Calculations on a neutral vacant Si site in Zr₃Cu₄Si₂ (space group P31m) (27-atom cell, from the pure elements) with DFT (PBEsol) yield a formation energy E_f of 3.6 eV.
Calculations on a (1 1 0) slab of NbNiSi (space group F-43m) (4.0 Å film) with DFT (PBEsol) yield a DOS within ~0.2 eV of E_F of 1.249 states/eV per atom.
Calculations on Co3NiSi8 (space group Pm-3m) with DFT (PBE) yield a V/N of 13 A^3/atom.
With DFT (LDA), we obtain for a (11-20) slab of ordered Cd₀.₅Zn₀.₅Se (space group P3m1) (8.3 Å film) a surface energy σ of 0.4 J/m².
With PET-OMAD-S (machine-learned potential), we obtain for Ca₃Pb (space group Pm-3m) a V/N of 31 A^3/atom.
Calculations on Nb substituting for Hf in HfZrS4 (space group C2/m) (1 in 6) with PBE+D3(BJ) (remark: doubtful) yield a total spin moment m_s of the cell of 0.107 μB and a maximum atom-resolved spin moment of 0.044 μB.
With PET-OMat-S (machine-learned potential), we obtain for a (1 1 0) slab of MnFePdNi (space group Pmm2) (6.4 Å film) a surface energy σ of 1.7 J/m².
Calculations on ordered W₀.₇₅Mo₀.₂₅Se₁.₂₅S₀.₂₅Te₀.₅ (space group Pm) with r2SCAN+D3(BJ) yield a directionally averaged hole effective mass (harmonic mean) of 0.982 m_e and a W₃MoS₆Te₂–W₃MoSe₆Te₂ mixing energy (Pm endmembers as reference) of 6.049 meV/atom.